formula & case & method & remark & result \\
\hline
amorphous SiO$_2$ structure of typical density obtained via bond-switching moves & reaction Si-O + NH3 → Si-NH2 + H-O of one molecule with one Si-O bond, representative scissile bond of 1.61 Å, attacked Si center 4-fold coordinated by O, departing O 2-fold by Si with a bond angle of 132° & rev-vdW-DF2 on r2SCAN+rVV10 geometries & the same calculation in r2SCAN+rVV10 missed its lab check on reaction energies; the glass is a bond-switching model; the attacked bond doesn't fully break & energy of reaction from the separated gas molecule and glass, negative when energetically favored 1.36 eV \\
CCCHCO* fragmentation step giving CHCC* + CO* on an Ru(10$\bar{1}$1) slab & - & optB88-vdW//rev-vdW-DF2 & not checked against measurements & reaction energy with each species adsorbed separately -0.70 eV \\
amorphous InGaZnO4 of low density (5.24 g/cm³) & O atom (bonded to 2 In and 1 Ga at 1.83 to 2.19 Å), defect-free, quenched sample 4 & LAK on r2SCAN geometries & such values missed their lab check; a learned potential made the glass & oxygen-17 quadrupolar coupling C_Q 3.09 MHz \\
Pca2_1 HfO$_2$ (010) slab in vacuum (4 cation layers) & c as the polar axis, unpassivated & r2SCAN+rVV10 & not checked against measurements; it may have no barrier to the lower form; only metastable & average cation Bader charge in cation layer 1 from the surface (averaged over both surfaces) 2.57 e; average cation Bader charge in cation layer 2 from the surface (averaged over both surfaces) 2.65 e \\